Calculated properties

crystal, space group, system, method, remark, largest on-site spin moment [μB]
KTaO3, C2/m, "neutral O vacancy (site 2 of 3), 30-atom cell", r²SCAN, "doubtful: differences from other cells or methods may come from unequal k-meshes, smearings or other settings", 0.433
Mn2Cr3AlSe8, R-3m, -, AK13, -, 4.424